Simulation summary

Pd1 Ru6 Ta5 (space group Immm, orthorhombic) | r2SCAN meta-GGA | average Bader charge of Ta: 1.35 e | average Bader charge of Ru: -1.03 e | average Bader charge of Pd: -0.58 e
La4 S1 Si1 Te2 (space group P2/m, monoclinic) | r2SCAN+rVV10 | lanthanum 5d density of states at the Fermi energy per eV per lanthanum atom: 0.63 | lanthanum 4f density of states at the Fermi energy per eV per lanthanum atom: 0.093 | silicon 3p density of states at the Fermi energy per eV per silicon atom: 0.13 | tellurium 5s density of states at the Fermi energy per eV per tellurium atom: 0.002 | tellurium 5p density of states at the Fermi energy per eV per tellurium atom: 0.074 | sulfur 3p density of states at the Fermi energy per eV per sulfur atom: 0.035
CePO4 (space group P21/c) | r2SCAN+U | ρ_calc: 5.16 g/cm3; vs expt.: density = 5.22 g/cm³ (298 K)
La2 Sb3 Y1 (space group Immm, orthorhombic) | r2SCAN+rVV10 | average Bader charge of La: 1.59 e | average Bader charge of Y: 1.76 e | average Bader charge of Sb: -1.64 e